According to r2SCAN meta-GGA, an O atom (bonded to 2 Ga and 2 Zn at 1.84 to 2.22 Å) in amorphous Ga-Zn oxide (Ga:Zn = 1:1) (defect-free, quenched sample 7) (remark: such values missed their lab check; a learned potential made the glass) has a quadrupole coupling C_Q of ¹⁷O of -4.09 MHz and a field-gradient asymmetry η of 0.32.
At the LAK on r²SCAN geometries level, an O atom (bonded to 3 In; 2.96 Å from the defect) at interstitial H (charge -1; as H on metal; nearest metals In at 1.9 Å, In at 2.0 Å, In at 2.9 Å, In at 3.3 Å and In at 3.4 Å) in In2O3 (amorphous) (remark: such values missed their lab check; a learned potential made the glass; the structure isn't a minimum in HSE06; usually not the lowest form at this charge) shows a quadrupole coupling C_Q of ¹⁷O of 4.80 MHz.
At the r2SCAN meta-GGA level, an O atom (bonded to 1 In, 2 Ga and 1 Zn at 1.85 to 2.52 Å) in amorphous In-Ga-Zn oxide (In:Ga:Zn = 3:2:1) (defect-free, quenched sample 3) (remark: such values missed their lab check; a learned potential made the glass) shows a quadrupole coupling C_Q of ¹⁷O of 3.76 MHz and a field-gradient asymmetry η of 0.77.
At the LAK on r²SCAN geometries level, an O atom (bonded to 2 Ga and 1 Zn; to 2 Ga and 2 Zn without the defect; 1.79 Å from the defect) at an O vacancy (charge 0; the missing O was bonded to 3 Ga; nearest metals Ga at 1.4 Å, Ga at 2.2 Å, Ga at 2.8 Å, Zn at 3.3 Å and Ga at 3.3 Å) in non-crystalline Ga-Zn oxide of metal composition Ga:Zn = 2:1 (remark: such values missed their lab check; a learned potential made the glass) shows a quadrupole coupling C_Q of ¹⁷O of 4.77 MHz.
According to HSE06 on r²SCAN geometries, an O atom (bonded to 3 In and 1 Zn at 2.01 to 2.18 Å) in a-In–Ga–Zn–O with cation ratio In:Ga:Zn = 10:1:1 (defect-free, quenched sample 7) (remark: such values missed their lab check; a learned potential made the glass; the sign means little, as η is near 1) has a quadrupole coupling C_Q of ¹⁷O of -2.62 MHz.
According to LAK on r²SCAN geometries, an O atom (bonded to 2 Ga and 1 Zn; 3.69 Å from the defect) at interstitial H (charge +1; as a hydroxyl; nearest metals Ga at 2.5 Å, Ga at 2.5 Å, Zn at 2.9 Å, In at 3.0 Å and In at 3.9 Å) in a-In–Ga–Zn–O with cation ratio In:Ga:Zn = 1:2:1 (remark: such values missed their lab check; a learned potential made the glass) has a quadrupole coupling C_Q of ¹⁷O of 4.68 MHz.
At the HSE06 on r²SCAN geometries level, an O atom (bonded to 3 In and 1 Zn; 3.27 Å from the defect) at interstitial H (charge -1; as a hydroxyl; nearest metals Zn at 2.3 Å, Zn at 2.5 Å, In at 2.6 Å, In at 2.6 Å and In at 2.8 Å) in non-crystalline In-Zn oxide of metal composition In:Zn = 1:2 (remark: such values missed their lab check; a learned potential made the glass; it may ionize in a larger cell; metals trap two of the electrons, and in HSE06 such forms are almost never as stable as charge +1; includes a lasting rearrangement of the glass) shows a quadrupole coupling C_Q of ¹⁷O of -0.75 MHz.
According to r2SCAN meta-GGA, an O atom (bonded to 2 In and 1 Zn; 2.95 Å from the defect) at an O vacancy (charge +2; the missing O was bonded to 1 In and 3 Zn; nearest metals Zn at 2.2 Å, In at 2.2 Å, Zn at 2.3 Å, Zn at 2.3 Å and In at 2.8 Å) in a-In–Ga–Zn–O with cation ratio In:Ga:Zn = 5:1:3 (remark: such values missed their lab check; a learned potential made the glass) has a quadrupole coupling C_Q of ¹⁷O of 4.48 MHz and a field-gradient asymmetry η of 0.21.
At the HSE06 on r²SCAN geometries level, an O atom (bonded to 3 In and 1 Ga at 1.93 to 2.28 Å) in amorphous In-Ga oxide (In:Ga = 2:1) (defect-free, quenched sample 7) (remark: such values missed their lab check; a learned potential made the glass) shows a quadrupole coupling C_Q of ¹⁷O of 3.27 MHz.
At the r2SCAN meta-GGA level, an O atom (bonded to 1 In and 2 Zn; 3.50 Å from the defect) at an O vacancy (charge 0; the missing O was bonded to 3 In and 1 Ga; nearest metals In at 1.9 Å, In at 2.1 Å, In at 2.3 Å, Ga at 2.9 Å and Zn at 3.3 Å) in a-In–Ga–Zn–O with cation ratio In:Ga:Zn = 3:1:2 (remark: such values missed their lab check; a learned potential made the glass) shows a quadrupole coupling C_Q of ¹⁷O of 4.31 MHz and a field-gradient asymmetry η of 0.56.
According to HSE06 on r²SCAN geometries, an O atom (neighbours Zn at 1.91 Å (which has 3 O), Ga at 1.92 Å (4 O), In at 2.22 Å (6 O), Zn at 2.30 Å (3 O); 2.72 Å from the defect) at an O vacancy holding one H (charge -1; as H on metal; the missing O was bonded to 1 In and 3 Zn; nearest metals Zn at 1.7 Å, In at 1.8 Å, Zn at 2.2 Å, Zn at 2.5 Å and Zn at 3.5 Å) in a-In–Ga–Zn–O with cation ratio In:Ga:Zn = 1:1:2 (remark: such values missed their lab check; a learned potential made the glass; it may ionize in a larger cell; metals trap two of the electrons, and in HSE06 such forms are almost never as stable as charge +1) has a quadrupole coupling C_Q of ¹⁷O of 3.59 MHz and a field-gradient asymmetry η of 0.37.
At the HSE06 on r²SCAN geometries level, an O atom (bonded to 3 Ga; 2.77 Å from the defect) at an O vacancy (charge 0; the missing O was bonded to 4 Ga; nearest metals Ga at 1.9 Å, Ga at 1.9 Å, Ga at 2.4 Å, Ga at 2.8 Å and Ga at 3.1 Å) in non-crystalline In-Ga oxide of metal composition In:Ga = 1:5 (remark: such values missed their lab check; a learned potential made the glass; includes a lasting rearrangement of the glass) shows a quadrupole coupling C_Q of ¹⁷O of 5.87 MHz.
At the r2SCAN meta-GGA level, an O atom (bonded to 3 In; 2.56 Å from the defect) at interstitial H (charge -1; as H on metal; nearest metals Zn at 1.7 Å, Zn at 1.7 Å, In at 3.2 Å, In at 3.2 Å and Zn at 3.5 Å) in amorphous In-Ga-Zn oxide (In:Ga:Zn = 2:1:2) (remark: such values missed their lab check; a learned potential made the glass; usually not the lowest form at this charge) shows a quadrupole coupling C_Q of ¹⁷O of 5.70 MHz and a field-gradient asymmetry η of 0.14.
According to LAK on r²SCAN geometries, an O atom (bonded to 1 In and 2 Ga; 3.84 Å from the defect) at an O vacancy (charge 0; the missing O was bonded to 3 In; nearest metals In at 1.4 Å, In at 2.1 Å, In at 2.2 Å, Ga at 3.1 Å and Zn at 3.3 Å) in a-In–Ga–Zn–O with cation ratio In:Ga:Zn = 2:3:1 (remark: such values missed their lab check; a learned potential made the glass; the sign means little, as η is near 1) has a quadrupole coupling C_Q of ¹⁷O of -5.06 MHz.
At the LAK on r²SCAN geometries level, an O atom (bonded to 3 In and 1 Zn; 3.46 Å from the defect) at interstitial H (charge -1; as a hydroxyl; nearest metals Zn at 2.5 Å, Zn at 2.6 Å, In at 2.8 Å, Ga at 3.0 Å and In at 3.2 Å) in a-In–Ga–Zn–O with cation ratio In:Ga:Zn = 2:1:3 (remark: such values missed their lab check; a learned potential made the glass; it may ionize in a larger cell; metals trap two of the electrons, and in HSE06 such forms are almost never as stable as charge +1; includes a lasting rearrangement of the glass) shows a quadrupole coupling C_Q of ¹⁷O of 2.18 MHz.
According to HSE06 on r²SCAN geometries, an O atom (bonded to 1 In and 2 Ga; 2.35 Å from the defect) at an O vacancy holding two H (charge 0; as two H on metals; the missing O was bonded to 1 In and 2 Ga; nearest metals Ga at 2.0 Å, Ga at 2.2 Å, In at 2.3 Å, Ga at 2.8 Å and Ga at 3.5 Å) in non-crystalline In-Ga oxide of metal composition In:Ga = 1:2 (remark: such values missed their lab check; a learned potential made the glass; the sign means little, as η is near 1) has a quadrupole coupling C_Q of ¹⁷O of 5.11 MHz.
At the LAK on r²SCAN geometries level, an O atom (bonded to 3 In; to 4 In without the defect; 1.76 Å from the defect) at an O vacancy (charge +2; the missing O was bonded to 4 In and 1 Zn; nearest metals Zn at 2.3 Å, In at 2.4 Å, In at 2.4 Å, In at 2.5 Å and In at 2.8 Å) in non-crystalline In-Zn oxide of metal composition In:Zn = 2:1 (remark: such values missed their lab check; a learned potential made the glass; includes a lasting rearrangement of the glass) shows a quadrupole coupling C_Q of ¹⁷O of 3.52 MHz.
At the HSE06 on r²SCAN geometries level, an O atom (bonded to 2 In and 2 Ga; 3.33 Å from the defect) at an O vacancy (charge +2; the missing O was bonded to 1 In and 2 Ga; nearest metals In at 2.2 Å, Ga at 2.4 Å, Ga at 2.8 Å, Ga at 2.9 Å and Zn at 3.0 Å) in a-In–Ga–Zn–O with cation ratio In:Ga:Zn = 1:3:2 (remark: such values missed their lab check; a learned potential made the glass) shows a quadrupole coupling C_Q of ¹⁷O of 3.16 MHz.
According to LAK on r²SCAN geometries, an O atom (bonded to 1 In, 2 Ga and 1 Zn; 3.14 Å from the defect) at an O vacancy (charge +2; the missing O was bonded to 1 In and 1 Ga; nearest metals In at 2.3 Å, Zn at 2.9 Å, Ga at 3.1 Å, In at 3.2 Å and In at 3.3 Å) in amorphous InGaZnO4 (cooled at 3 K/ps) (remark: such values missed their lab check; a learned potential made the glass; includes a lasting rearrangement of the glass) has a quadrupole coupling C_Q of ¹⁷O of 2.69 MHz.
According to r2SCAN meta-GGA, an O atom (bonded to 1 Ga and 3 Zn at 1.89 to 2.33 Å) in a-In–Ga–Zn–O with cation ratio In:Ga:Zn = 1:3:6 (defect-free, quenched sample 7) (remark: such values missed their lab check; a learned potential made the glass) has a quadrupole coupling C_Q of ¹⁷O of 2.45 MHz and a field-gradient asymmetry η of 0.40.
At the r2SCAN meta-GGA level, an O atom (bonded to 3 Ga at 1.83 to 1.97 Å) (the lower in coupling of 2 such) in a-In–Ga–Zn–O with cation ratio In:Ga:Zn = 1:4:1 (defect-free, quenched sample 7) (remark: such values missed their lab check; a learned potential made the glass) shows a quadrupole coupling C_Q of ¹⁷O of 3.73 MHz and a field-gradient asymmetry η of 0.58.
At the r2SCAN meta-GGA level, an O atom (bonded to 2 In and 1 Zn at 1.98 to 2.11 Å) in non-crystalline In-Zn oxide of metal composition In:Zn = 1:1 (defect-free, quenched sample 7) (remark: such values missed their lab check; a learned potential made the glass) shows a quadrupole coupling C_Q of ¹⁷O of 5.23 MHz and a field-gradient asymmetry η of 0.22.
According to LAK on r²SCAN geometries, an O atom (bonded to 2 In and 1 Ga; 3.13 Å from the defect) at interstitial H (charge -1; as H on metal; nearest metals In at 1.7 Å, In at 2.1 Å, In at 2.9 Å, Ga at 3.0 Å and In at 3.6 Å) in non-crystalline In-Ga oxide of metal composition In:Ga = 3:1 (remark: such values missed their lab check; a learned potential made the glass; usually not the lowest form at this charge; includes a lasting rearrangement of the glass) has a quadrupole coupling C_Q of ¹⁷O of 3.28 MHz.
According to r2SCAN meta-GGA, an O atom (bonded to 3 Ga; 2.87 Å from the defect) (the higher in coupling of 2 such) at an O vacancy holding one H (charge +1; as H on metal; the missing O was bonded to 3 Ga and 1 Zn; nearest metals Ga at 1.7 Å, Ga at 2.1 Å, Ga at 2.3 Å, Zn at 2.8 Å and Ga at 3.5 Å) in non-crystalline Ga-Zn oxide of metal composition Ga:Zn = 5:1 (remark: such values missed their lab check; a learned potential made the glass) has a quadrupole coupling C_Q of ¹⁷O of 6.13 MHz and a field-gradient asymmetry η of 0.29.
At the HSE06 on r²SCAN geometries level, an O atom (bonded to 3 Ga; 3.89 Å from the defect) at interstitial H (charge +1; as a hydroxyl; nearest metals Ga at 2.4 Å, Ga at 2.5 Å, Ga at 2.8 Å, Ga at 3.0 Å and Ga at 3.1 Å) in amorphous Ga2O3 (remark: such values missed their lab check; a learned potential made the glass; includes a lasting rearrangement of the glass) shows a quadrupole coupling C_Q of ¹⁷O of 6.19 MHz.
According to HSE06 on r²SCAN geometries, an O atom (bonded to 3 In and 1 Zn; 2.78 Å from the defect) at an O vacancy (charge 0; the missing O was bonded to 1 In and 2 Ga; nearest metals In at 1.4 Å, Ga at 1.8 Å, Ga at 2.3 Å, In at 3.5 Å and In at 3.5 Å) in a-In–Ga–Zn–O with cation ratio In:Ga:Zn = 3:1:1 (remark: such values missed their lab check; a learned potential made the glass; it may ionize in a larger cell) has a quadrupole coupling C_Q of ¹⁷O of 3.54 MHz.
According to r2SCAN meta-GGA, an O atom (neighbours Zn at 2.06 Å (which has 5 O), In at 2.07 Å (5 O), In at 2.13 Å (5 O), In at 2.52 Å (4 O); 3.06 Å from the defect) at an O vacancy holding one H (charge -1; as H on metal; the missing O was bonded to 4 In; nearest metals In at 1.9 Å, In at 2.0 Å, In at 2.3 Å, In at 2.9 Å and Zn at 3.7 Å) in non-crystalline In-Zn oxide of metal composition In:Zn = 5:1 (remark: such values missed their lab check; a learned potential made the glass; it may ionize in a larger cell; metals trap two of the electrons, and in HSE06 such forms are almost never as stable as charge +1) has a quadrupole coupling C_Q of ¹⁷O of -3.61 MHz and a field-gradient asymmetry η of 0.64.
At the LAK on r²SCAN geometries level, an O atom (bonded to 3 In and 1 Ga; to 2 In and 1 Ga without the defect; 2.46 Å from the defect) at an O vacancy holding one H (charge -1; as H on metal; the missing O was bonded to 3 In and 1 Ga; nearest metals Ga at 1.7 Å, In at 2.0 Å, In at 2.4 Å, In at 2.7 Å and In at 2.9 Å) in amorphous In-Ga oxide (In:Ga = 1:1) (remark: such values missed their lab check; a learned potential made the glass; the structure isn't a minimum in HSE06; it may ionize in a larger cell; metals trap two of the electrons, and in HSE06 such forms are almost never as stable as charge +1) shows a quadrupole coupling C_Q of ¹⁷O of 2.69 MHz.
According to r2SCAN meta-GGA, an O atom (bonded to 1 Ga and 3 Zn at 1.93 to 2.04 Å) in amorphous Ga-Zn oxide (Ga:Zn = 1:2) (defect-free, quenched sample 6) (remark: such values missed their lab check; a learned potential made the glass) has a quadrupole coupling C_Q of ¹⁷O of 1.37 MHz and a field-gradient asymmetry η of 0.73.
According to LAK on r²SCAN geometries, an O atom (bonded to 2 In and 2 Zn; to 1 In and 2 Zn without the defect; 2.57 Å from the defect) at interstitial H (charge -1; as H on metal; nearest metals Zn at 1.7 Å, In at 1.9 Å, Zn at 2.2 Å, Zn at 3.3 Å and In at 3.5 Å) in a-In–Ga–Zn–O with cation ratio In:Ga:Zn = 5:1:6 (remark: such values missed their lab check; a learned potential made the glass; usually not the lowest form at this charge) has a quadrupole coupling C_Q of ¹⁷O of 2.66 MHz.
According to HSE06 on r²SCAN geometries, an O atom (bonded to 3 In and 1 Zn; 3.00 Å from the defect) at an O vacancy holding one H (charge -1; as H on metal; the missing O was bonded to 1 In and 3 Zn; nearest metals Zn at 1.9 Å, Zn at 2.0 Å, Zn at 2.1 Å, In at 2.2 Å and Zn at 3.1 Å) in amorphous In-Zn oxide (In:Zn = 1:3) (remark: such values missed their lab check; a learned potential made the glass; it may ionize in a larger cell; metals trap two of the electrons, and in HSE06 such forms are almost never as stable as charge +1) has a quadrupole coupling C_Q of ¹⁷O of -0.98 MHz.
According to HSE06 on r²SCAN geometries, an O atom (bonded to 1 Ga and 2 Zn at 1.85 to 1.93 Å) in amorphous Ga-Zn oxide (Ga:Zn = 1:5) (defect-free, quenched sample 6) (remark: such values missed their lab check; a learned potential made the glass) has a quadrupole coupling C_Q of ¹⁷O of 3.55 MHz.